DFT results

## Al1 Ca1 Pd2 in No. 59
r²SCAN results
small-sphere absorption in water over the 400–700 nm range: 31 μm²/μm³
small-sphere absorption in water over the 700–1350 nm range: 3.4 μm²/μm³

## Mg4Rh2In3 in C2/m
r²SCAN results
small-sphere absorption in water over the 400–700 nm range: 18 μm²/μm³
small-sphere absorption in water over the 700–1350 nm range: 6.1 μm²/μm³